Calculated properties

Task: estimate the PBEsol on HSE06 geometries result for Ta$_{Hf}$-Mg$_{Hf}$ in monoclinic hafnia (space group P2$_1$/c) (charge 0, spin 1/2, about C1 symmetry, nucleus: Hf with 7 O at 2.03 to 2.21 Å, 2.17 Å from the atom with the most spin) (remark: this charge is never the stable one).
Answer: atomic spin population (Voronoi partitioning) -0.011 electrons

Q: What does rev-vdW-DF2 give for an ordered monolayer of the thiol C8H18S (R-SH → RS* + ½ H2, R = octyl) on unfunctionalized NiAl(110) (Γ = 3.46 molecules nm⁻², 2/cell) (remark: this kind of calculation missed its lab check; such tilts were far too large)?
A: The average chain tilt angle with respect to the surface normal is 56.5 deg.

Q: What does RPBE//rev-vdW-DF2 give for the reaction Ti(CH3)2Cp2* → Ti(CH3)2(Cp)* + (Cp)* on N/Ti-terminated TiN(100) (remark: DFT didn't follow the whole path)?
A: The apparent activation energy relative to the gas-phase reactant is 1.83 eV.

Task: estimate the r2SCAN result for Si on C's site next to interstitial F in 4H-SiC (space group P63mc) (4H polytype, charge +1, on the C site with 4 Si at 1.89 Å) (remark: such values missed their lab check).
Answer: C 1s binding-energy shift from the defect-free crystal in the initial-state approximation (average of 2 atoms 2.9 Å from the defect center) 0.47 eV, C 1s binding-energy shift from the defect-free crystal in the initial-state approximation (average of 2 atoms 3.0 Å from the defect center) 0.19 eV, initial-state C 1s BE shift vs. pristine bulk (one atom, 3.1 Å from defect center) 0.64 eV, C 1s binding-energy shift from the defect-free crystal in the initial-state approximation (average of 2 atoms 3.5 Å from the defect center) 0.57 eV and initial-state C 1s BE shift vs. pristine bulk (one atom, 4.7 Å from defect center) 0.88 eV

Q: What does r2SCAN give for an In atom (bonded to 6 O; 3.49 Å from the defect) at interstitial H (charge -1; as H on metal; nearest metals Zn at 1.7 Å, Zn at 1.8 Å, Zn at 2.4 Å, Zn at 3.0 Å and Zn at 3.3 Å) in amorphous In-Zn mixed oxide with a molar In-to-Zn ratio of 1:3 (remark: such values missed their lab check, which had only other elements; a learned potential made the glass; it may ionize in a larger cell; usually not the lowest form at this charge; the sign means little, as η is near 1)?
A: The ¹¹⁵In nuclear quadrupole coupling constant (C_Q) is 335 MHz and the electric field gradient asymmetry parameter is 0.99.

Task: estimate the HSE06 result for H$_{i}$-Si$_{Hf}$ in zircon-type hafnium silicate (energetically preferred configuration in each charge state) (remark: the supercell may bias an open shell's anisotropy; not checked against measurements).
Answer: P$_{min}$ (q = +2, E$_F$ at VBM), lowest principal value of the elastic dipole tensor P$_{ij}$ (P > 0 for expansion) -17.0 eV, intermediate principal value of the elastic dipole tensor (positive = expansive) for charge state +2, Fermi level at the VBM -5.9 eV and largest elastic dipole eigenvalue at charge +2, Fermi energy at the valence-band maximum (positive if the lattice expands) 13.4 eV

Task: estimate the r²SCAN+rVV10//rev-vdW-DF2 result for adsorbed Al(C$_2$H$_5$)$_3$ on IrAl(110) (mixed Al/Ir termination, C$_2$H$_5$ precoverage 3.9 nm⁻²) (A = 1.02 nm²) (remark: the same calculation in rev-vdW-DF2 missed its lab check on clean surfaces; an adsorbed state may be short-lived; it may split as it lands; a bond is so stretched that an adsorbate may be little more than its pieces).
Answer: ΔE$_{ads}$ relative to the clean surface (positive = weaker adsorption) 1.03 eV

Q: What does r²SCAN ΔSCF on r²SCAN+rVV10 geometries give for a C atom (in C8H24N4Ta; bonded to 3 H and N; one of 8 alike) of reacted Ta(NMe2)5 (split into C8H24FN4Ta (with F from the slab, with no bond to the surface) and C2H6N (on Si)) on Si(100)-(2×1), with one F on each dimer atom (coverage 0.85 per nm²) (remark: not checked against measurements; other products may be lower)?
A: The shift of the C 1s binding energy relative to C bonded to 3 H and N in gaseous Ta(NMe2)5 is 0.38 eV, the initial-state part of the C 1s shift (relative to C bonded to 3 H and N in gaseous Ta(NMe2)5) is 1.23 eV and the final-state (screening) part of the C 1s shift (relative to C bonded to 3 H and N in gaseous Ta(NMe2)5) is -0.85 eV.

Q: What does HSE06 give for Ir$_{Ga}$ in CuAu-ordered AlAs$_2$Ga (atomically ordered alloy) (remark: spin-orbit coupling matters here, and is left out; less sure for a partly filled d or f shell)?
A: The trap level E$_t$ − E$_v$ (+/0) is 0.62 eV, the trap depth E$_c$ − E$_t$ (+/0) is 1.22 eV, the trap level E$_t$ − E$_v$ (0/−) is 1.00 eV and the trap depth E$_c$ − E$_t$ (0/−) is 0.84 eV.

Task: estimate the RPBE//r²SCAN+rVV10 result for the reaction Al* + 3 F* + 2 CH3COOH(g) → Al vacancy + AlF(CH3COO)2(g) + 2 HF(g) at a top Al atom (originally bonded to 6 F) on 6-fold site of α-AlF$_3$(01$\bar{1}$2) (cell area 1.92 nm²) (remark: r2SCAN+rVV10 missed its lab check on which materials etch).
Answer: overall reaction energy per atom removed 3.24 eV

Task: estimate the binary-encounter-Bethe (BEB) theory on G0W0 levels//ωB97X-D3(BJ) result for gaseous Sn(NMe2)3 (name: tris(dimethylamido)tin) (remark: not checked against measurements).
Answer: Maxwell-averaged electron ionisation rate coefficient ⟨σv⟩ at T$_e$ = 2 eV 1.6e-15 m³/s, Maxwell-averaged electron ionisation rate coefficient ⟨σv⟩ at T$_e$ = 3 eV 9.6e-15 m³/s, Maxwell-averaged electron ionisation rate coefficient ⟨σv⟩ at T$_e$ = 5 eV 5.1e-14 m³/s and Maxwell-averaged electron ionisation rate coefficient ⟨σv⟩ at T$_e$ = 10 eV 2.4e-13 m³/s

Task: estimate the r²SCAN with semicore states result for an O atom (bonded to 1 In and 2 Ga at 1.83 to 2.29 Å) in amorphous indium gallium zinc oxide with an atomic ratio of In:Ga:Zn = 1:4:1 (no defects, quench #4) (remark: such values missed their lab check; a learned potential made the glass; the sign means little, as η is near 1).
Answer: C_Q(¹⁷O) 5.49 MHz

Task: estimate the PBEsol ΔSCF on r²SCAN+rVV10 geometries result for a C atom (in C2H5; bonded to 2 H and C, and to Si of the surface) of reacted AlEt3 (split into C4H10AlF (with F from the slab, on F) and C2H5 (on Si)) on β-Si$_3$N$_4$(0001) slab with 6.0 F and 6.0 NH per nm² on its surface (0.67 nm⁻² coverage) (remark: not checked against measurements; other products may be lower).
Answer: C 1s binding energy shift relative to C bonded to 2 H, C and Al in gas-phase triethylaluminum -0.06 eV

Q: What does LAK ΔSCF on r²SCAN geometries give for an O atom (of a hydroxyl; neighbours Zn at 1.96 Å (which has 4 O), Zn at 1.97 Å (4 O), In at 2.46 Å (5 O); H at 0.973 Å; 0.97 Å from the defect) at interstitial H (charge -1; as a hydroxyl; nearest metals Zn at 2.3 Å, Zn at 2.4 Å, Zn at 2.7 Å, In at 2.7 Å and In at 3.0 Å) in amorphous In-Zn mixed oxide with a molar In-to-Zn ratio of 2:1 (remark: a learned potential made the glass; it may ionize in a larger cell; metals trap two of the electrons, and in HSE06 such forms are almost never as stable as charge +1; without the cell's charged background, about 0.2 eV higher per unit of positive charge)?
A: The O 1s binding energy relative to the average for oxygen in the defect-free film is 1.95 eV.

Task: estimate the PBEsol result for a lone B ad-atom on Ti(0001) (remark: the same calculation in r2SCAN+rVV10 missed its lab check on barriers; the adatom is metastable, as it's lower once it enters or rearranges the surface; the program warned about an electronic state).
Answer: lowest hopping diffusion barrier 0.181 eV

Task: estimate the LAK on r²SCAN geometries result for an O atom (neighbours Ga at 1.86 Å (which has 5 O), Ga at 1.87 Å (5 O), Zn at 1.93 Å (4 O); 3.87 Å from the defect) at an O vacancy holding one H (charge +1; as H on metal; the missing O was bonded to 3 Ga; nearest metals Ga at 1.6 Å, Ga at 2.2 Å, Ga at 2.7 Å, Zn at 3.2 Å and Ga at 3.5 Å) in amorphous Ga-Zn mixed oxide with a molar Ga-to-Zn ratio of 2:1 (remark: such values missed their lab check; a learned potential made the glass).
Answer: C_Q(¹⁷O) 4.25 MHz and electric field gradient asymmetry parameter 0.42